First-principles data

With HISS, we obtain for TaMoCoPt (P-1) a DOS within ~0.4 eV of E$_F$ of 0.356 states/eV per atom.

With r²SCAN, we obtain for 1T-vanadium diselenide a DOS within ~0.4 eV of E$_F$ of 0.586 states/eV per atom, a spin polarization near the Fermi level of 78.80 % and a maximum atom-resolved spin moment of 1.309 μ_B.

Calculations on Ti$_2$MoNi (Cmmm) with LDA yield a DOS within ~0.4 eV of E$_F$ of 0.952 states/eV per atom.

With optB88-vdW, we obtain for BaAgGe3 (Fmm2) a DOS within ~0.4 eV of E$_F$ of 0.345 states/eV per atom.

With GGA-PBEsol, we obtain for Mg$_6$Ga$_3$SiGe$_2$ (C2) a DOS within ~0.4 eV of E$_F$ of 0.233 states/eV per atom, a G$_{VRH}$ of 26.77 GPa, a Hill Young's modulus E$_H$ of 69.53 GPa, a highest Gamma-point phonon wavenumber of the calculated cell of 316.5 cm-1, a mixing enthalpy with respect to Amm2 Mg$_2$GaSi and Amm2 Mg$_2$GaGe of 0.198 meV/atom and a Hill-averaged Poisson ratio of 0.299.

Calculations on TiSn$_2$ (I4/mcm) with r2SCAN+D3(BJ)-ATM yield a DOS within ~0.4 eV of E$_F$ of 0.580 states/eV per atom.

With HISS, we obtain for HfTe (Pnma) a DOS within ~0.4 eV of E$_F$ of 0.263 states/eV per atom.

Calculations on Ti6Al3C2N (Cm) with GGA-PBEsol yield a DOS within ~0.4 eV of E$_F$ of 0.443 states/eV per atom, a G$_{VRH}$ of 117.7 GPa, a Hill Young's modulus E$_H$ of 279.5 GPa, a highest Gamma-point phonon wavenumber of the calculated cell of 696.7 cm-1, a mixing enthalpy with respect to R3m Ti$_2$AlN and R3m Ti$_2$AlC of -8.896 meV/atom and a Hill-averaged Poisson ratio of 0.187.

With revTPSS, we obtain for YSc$_3$S$_4$ (Pm-3m) a DOS within ~0.4 eV of E$_F$ of 0.508 states/eV per atom and a mixing enthalpy with respect to Fm-3m ScS and Fm-3m YS of 32.15 meV/atom.

With SCAN, we obtain for Mg$_2$Y$_6$Ga$_3$Si (I4mm) (under biaxial strain of -2.4% in the (001) plane, other dimensions fixed) a DOS within ~0.4 eV of E$_F$ of 0.584 states/eV per atom.

Calculations on Au$_8$SeF$_6$ (R-3) with r2SCAN+D3(BJ)-ATM yield a DOS within ~0.4 eV of E$_F$ of 0.287 states/eV per atom.

Calculations on Ga3NPSb (P1) with optB88-vdW yield a DOS within ~0.4 eV of E$_F$ of 0.127 states/eV per atom.

With HISS, we obtain for Nb$_2$WB$_6$ (R-3m) a DOS within ~0.4 eV of E$_F$ of 0.298 states/eV per atom, a G$_{VRH}$ of 209.7 GPa, a Hill Young's modulus E$_H$ of 515.9 GPa, a highest Gamma-point phonon wavenumber of the calculated cell of 895.3 cm-1, a Hill-averaged Poisson ratio of 0.230 and a speed of sound (longitudinal, polycrystalline) of 8.140 km/s.

Calculations on Rh$_3$Pd$_3$Zn$_3$InGa$_2$ (Cmm2) with WC yield a DOS within ~0.4 eV of E$_F$ of 0.356 states/eV per atom.

With optB88-vdW, we obtain for Nb4Rh4SbAs3 (P-43m) a DOS within ~0.4 eV of E$_F$ of 1.039 states/eV per atom.

With GGA-PBEsol, we obtain for Zr$_3$Sc$_3$Ru$_2$Pd$_4$ (I4/mmm) (-1.6% (110) biaxial strain) a DOS within ~0.4 eV of E$_F$ of 0.690 states/eV per atom, a total energy per atom referenced to zero strain of 6.851 meV/atom and a mean biaxial stress (tension positive) of -4.041 GPa.